Ta₃Nb₄VC₆N₂ in Cm, monoclinic by r2SCAN+SOC (remark: doubtful: it includes the strain energy of another functional's geometry) => enthalpy of mixing ΔH_mix from the Cm end members Ta₃Nb₄VN₈ and Ta₃Nb₄VC₈ -4.085 meV/atom